DFT results

H_i in ZnInGaO4 (R3m) (ordered model, charge +1, no free-carrier scattering, 1e20 defects/cm³, 300 K, relaxation-time approximation) was studied in r2SCAN + T-matrix and Boltzmann transport (remark: this method missed its lab check on dopants that give free carriers; the defect's scattering is probably a little low; the real, disordered material conducts heat much less well; rough, as an atom is too loosely held to be harmonic), where its phonon mean free path Λ corresponding to a normalized cumulative thermal conductivity of 50% equals 200 nm.